DFT results

When the Sn_Hf–Li_i center in monoclinic HfO2 (charge 0, spin 1/2, about C1 symmetry, nucleus: Hf with 7 O at 2.03 to 2.27 Å, 3.94 Å from the atom with the most spin) is calculated with DFT-HSE06 (remark: this charge is never the stable one; the isotropic part lacks core polarization), the ¹⁷⁷Hf principal hyperfine coupling constant (smallest in magnitude) is 9.27 MHz, the hafnium-177 hyperfine interaction tensor eigenvalue with the middle absolute value is 9.91 MHz and the largest-magnitude principal value of the ¹⁷⁷Hf hyperfine tensor is 12.0 MHz.